We ran HSE06-D3(BJ)//r2SCAN+rVV10 on the reaction O-H* + SiI4 → O-SiI3* + HI (first ligand exchange) on α-cristobalite SiO$_2$(101) surface with 4.9 single silanol groups/nm² (1.63 nm² supercell) and found that its slab ε$_{LUMO}$ referenced to the vacuum level (after the step, any evolved gas removed) is -2.63 eV.